Calculated properties

We ran DFT (r2SCAN) on Ni6PtGa (No. 225) and found that its maximum local moment m_max is 0.60 μB, its magnetization is 0.44 T, its absolute spin polarisation at the Fermi level is 36 % and its energy by which FM order is favored over the best competing order is 44 meV per magnetic atom.
We ran r2SCAN+rVV10 on GaV4Te4Se4 (No. 216) and found that its maximum local moment m_max is 1.31 μB, its magnetization is 0.19 T and its energy by which FM order is favored over the best competing order is 10 meV per magnetic atom.